DFT results

According to r2SCAN+rVV10, polar orthorhombic ZrO2 (space group 29) with cation-site Be at 3.12% and compensating O vacancies on 1.56% of the O sublattice ((111) film, +2% biaxial strain, one Zr31BeO63 SQS) has an average anion off-centering along the polar direction, relative to the fluorite sites of 0.222 angstrom.